Simulation summary

compound & symmetry & case & method & remark & relative energy vs. the P-3m1 ordering with 10% heteroatomic pairs [meV/atom] \\
\hline
Br1 H1 I1 Lu1 & P-3m1 & 15% unlike-species pairs, P-3m1 ordering & r2SCAN & doubtful: it includes the strain energy of another functional's geometry & 0.792 \\
As1 C1 Nb1 Zr1 & P3m1 & - & r2SCAN & doubtful & 10.44 \\